Formula  Symmetry  Method  Result
Mg5AgAu4  P4/mmm  r2SCAN  plasma frequency 8.13 eV; rms Fermi velocity 13.0 ×10⁵ m/s; resistivity times mean free path 9.99 ×10⁻¹⁶ Ω m²; lowest plasma frequency 8.04 eV; highest plasma frequency 8.17 eV; resistivity times mean free path along best axis 9.68 ×10⁻¹⁶ Ω m²
Ni₁₆Mg₆Ge₇  Fm3̄m, No. 225  r2SCAN  plasma frequency 2.41 eV; rms Fermi velocity 2.03 ×10⁵ m/s; resistivity times mean free path 19.8 ×10⁻¹⁶ Ω m²
Ag3ClF5  C2/m  r2SCAN  plasma frequency 1.16 eV; rms Fermi velocity 1.91 ×10⁵ m/s; resistivity times mean free path 77.3 ×10⁻¹⁶ Ω m²; lowest plasma frequency 0.51 eV; highest plasma frequency 1.48 eV; resistivity times mean free path along best axis 43.6 ×10⁻¹⁶ Ω m²
PdZn2Al  P63/mmc  r2SCAN  plasma frequency 6.75 eV; rms Fermi velocity 11.2 ×10⁵ m/s; resistivity times mean free path 12.5 ×10⁻¹⁶ Ω m²; lowest plasma frequency 5.52 eV; highest plasma frequency 7.30 eV; resistivity times mean free path along best axis 11.2 ×10⁻¹⁶ Ω m²
Mg₂Y₆C  C2/m, No. 12  r2SCAN  plasma frequency 1.00 eV; rms Fermi velocity 1.73 ×10⁵ m/s; resistivity times mean free path 91.9 ×10⁻¹⁶ Ω m²; lowest plasma frequency 0.77 eV; highest plasma frequency 1.25 eV; resistivity times mean free path along best axis 64.0 ×10⁻¹⁶ Ω m²
CuMoTiHf  F4̄3m, No. 216  r2SCAN  plasma frequency 4.55 eV; rms Fermi velocity 4.25 ×10⁵ m/s; resistivity times mean free path 10.2 ×10⁻¹⁶ Ω m²
In₄Au₃AgSr₂  P4̄m2, No. 115  r2SCAN  plasma frequency 4.98 eV; rms Fermi velocity 7.23 ×10⁵ m/s; resistivity times mean free path 14.9 ×10⁻¹⁶ Ω m²; lowest plasma frequency 3.45 eV; highest plasma frequency 5.59 eV; resistivity times mean free path along best axis 11.7 ×10⁻¹⁶ Ω m²
PtCoGe  P2₁/m, No. 11  r2SCAN  plasma frequency 4.48 eV; rms Fermi velocity 4.73 ×10⁵ m/s; resistivity times mean free path 14.7 ×10⁻¹⁶ Ω m²; lowest plasma frequency 3.84 eV; highest plasma frequency 5.09 eV; resistivity times mean free path along best axis 12.1 ×10⁻¹⁶ Ω m²
IrCuSn4  I41/amd  r2SCAN  plasma frequency 4.61 eV; rms Fermi velocity 7.51 ×10⁵ m/s; resistivity times mean free path 18.5 ×10⁻¹⁶ Ω m²; lowest plasma frequency 4.60 eV; highest plasma frequency 4.61 eV; resistivity times mean free path along best axis 18.4 ×10⁻¹⁶ Ω m²
Co3Pt12Cu  P4/mmm  r2SCAN  plasma frequency 5.28 eV; rms Fermi velocity 4.35 ×10⁵ m/s; resistivity times mean free path 8.69 ×10⁻¹⁶ Ω m²; lowest plasma frequency 5.19 eV; highest plasma frequency 5.33 eV; resistivity times mean free path along best axis 8.47 ×10⁻¹⁶ Ω m²
PbPd₂Tm₂  P4/mbm, No. 127  r2SCAN  plasma frequency 4.52 eV; rms Fermi velocity 5.89 ×10⁵ m/s; resistivity times mean free path 15.5 ×10⁻¹⁶ Ω m²; lowest plasma frequency 3.84 eV; highest plasma frequency 5.63 eV; resistivity times mean free path along best axis 11.6 ×10⁻¹⁶ Ω m²
Zn₂PtCaSi  Imm2, No. 44  r2SCAN  plasma frequency 5.74 eV; rms Fermi velocity 7.32 ×10⁵ m/s; resistivity times mean free path 11.2 ×10⁻¹⁶ Ω m²; lowest plasma frequency 5.35 eV; highest plasma frequency 6.29 eV; resistivity times mean free path along best axis 9.26 ×10⁻¹⁶ Ω m²
BiSn₃Ir₄Sr₂  P4̄m2, No. 115  r2SCAN  plasma frequency 3.33 eV; rms Fermi velocity 4.40 ×10⁵ m/s; resistivity times mean free path 20.5 ×10⁻¹⁶ Ω m²; lowest plasma frequency 1.91 eV; highest plasma frequency 3.85 eV; resistivity times mean free path along best axis 15.7 ×10⁻¹⁶ Ω m²
Sn₃CoLa₃  C2/m, No. 12  r2SCAN  plasma frequency 1.11 eV; rms Fermi velocity 1.96 ×10⁵ m/s; resistivity times mean free path 89.3 ×10⁻¹⁶ Ω m²; lowest plasma frequency 0.93 eV; highest plasma frequency 1.21 eV; resistivity times mean free path along best axis 68.7 ×10⁻¹⁶ Ω m²
MnHo₆Te₂  P6̄2m, No. 189  r²SCAN+rVV10  plasma frequency 1.79 eV; rms Fermi velocity 2.74 ×10⁵ m/s; resistivity times mean free path 47.1 ×10⁻¹⁶ Ω m²; lowest plasma frequency 1.48 eV; highest plasma frequency 2.30 eV; resistivity times mean free path along best axis 30.3 ×10⁻¹⁶ Ω m²
CoPt4  I4/m  r2SCAN  plasma frequency 4.74 eV; rms Fermi velocity 3.83 ×10⁵ m/s; resistivity times mean free path 9.56 ×10⁻¹⁶ Ω m²; lowest plasma frequency 4.73 eV; highest plasma frequency 4.78 eV; resistivity times mean free path along best axis 8.74 ×10⁻¹⁶ Ω m²